DFT results

formula	symmetry	functional	result
Mg2Zr	C2/m	r2SCAN	nearest neighbours (Zr–Zr) 3.00 Å; nearest neighbours (Mg–Mg) 3.01 Å
LiMnAs2O7	P1	r²SCAN+U	nearest neighbours (As–O) 1.65 Å; nearest neighbours (Mn–O) 1.90 Å; nearest neighbours (Li–O) 2.02 Å
Sr2Au3ZnGa4	P-4m2	r2SCAN	nearest neighbours (Au–Ga) 2.59 Å; nearest neighbours (Zn–Ga) 2.61 Å; nearest neighbours (Sr–Ga) 3.38 Å
Y6Ir2AuTe3	C2/m	r²SCAN+rVV10	nearest neighbours (Y–Ir) 2.78 Å; nearest neighbours (Y–Au) 2.95 Å; nearest neighbours (Y–Te) 3.08 Å